Computed values

Compound & Space group & Case & Method & Remark & Result \\
\hline
ScInCu₂O₄ & #12 & cell parameters taken from Cu₂InAlO₄ & HSE06 & - & calculated bandgap energy 2.91 eV \\
ordered Ba₀.₅Ca₀.₅I₂ & #65 & - & PBEsol & - & highest Γ-point phonon frequency of the simulation cell 179.6 cm-1 \\
K₄H₂ClBr & #10 & biaxial ε_∥ = -3%, (001) plane & r2SCAN+D4 & - & E(ε) − E(0) 4.519 meV/atom; direction-averaged in-plane stress σ_ip (positive for tension) -0.892 GPa \\
AuAgCs₂Te₂ & #187 & - & r²SCAN & - & calculated bandgap energy 0.00 eV \\
AlGa₂As₃ & #119 & biaxial ε_∥ = +2%, (001) plane & PET-OMAD-S (machine-learned potential) & - & mean κ_lat (T = 300 K) 24.57 W m⁻¹ K⁻¹; lattice contribution to the thermal conductivity normal to the c axis at 300 K 27.17 W m⁻¹ K⁻¹; lattice thermal conductivity (κ_xx + κ_yy + κ_zz)/3 at 300 K with one isotope per element 24.89 W m⁻¹ K⁻¹ \\
ordered Rb₀.₂₅K₀.₅Na₀.₂₅Br & #10 & ε_biax = +3% in the (001) plane, all other strains zero & HSE03 & - & calculated lowest direct bandgap 4.916 eV \\
RhHfLiSi & #216 & - & PBEsol & - & cell volume per atom 14.2 Å3/atom \\
ZrHf₃CN₃ & #47 & - & HSEsol & - & calculated bandgap energy 0.00 eV \\
InAg₂PdCo & #156 & biaxial ε_∥ = +0.8%, (0001) plane & r2SCAN+rVV10 & - & cell volume per atom 18.1 Å3/atom \\
AgYNa₂I₅Br & #1 & - & r²SCAN & - & calculated bandgap energy 3.42 eV \\
Cs2HgCl & Cmcm & - & PET-OMat-S (machine-learned potential) & without LO-TO splitting & highest Γ-point phonon frequency 100 cm-1 \\
Ni₃Ru₃Ge₂Si & #189 & - & MACE-MPA-0 (machine-learned potential) & - & cell volume per atom 12.7 Å3/atom \\
GaPtTa & #194 & - & r²SCAN & without LO-TO splitting & highest Γ-point phonon frequency 236 cm-1 \\
Cd2Hg2ZnS5 & R3m & +1.5% biaxial strain in the (0001) plane, other dimensions held & r2SCAN+D4 & - & E(ε) − E(0) 4.546 meV/atom; direction-averaged in-plane stress σ_ip (positive for tension) 1.955 GPa \\
RuIrLa₄Ca₄ & #139 & biaxial ε_∥ = +1%, (001) plane & r²SCAN & - & lowest zone-centre optic mode frequency (negative when imaginary) -48.94 cm-1 \\
rock-salt TiC & Fm-3m & - & HSE06 & without LO-TO splitting & highest Γ-point phonon frequency 530 cm-1 \\